Simulation summary

Calculations on CsLaCu₂Sb₂ (cesium lanthanum copper antimonide) [P3̄m1] with DFT-r2SCAN yield a formation energy of -0.70 eV/atom. With golden rule with model ε(q) on k·p from HSE with spin-orbit coupling, exact exchange interpolated by composition, we obtain for GaIn₃As₃Sb (ε = −1%) a log10 of the direct hole Auger coefficient Cp of -26.28 cm⁶/s.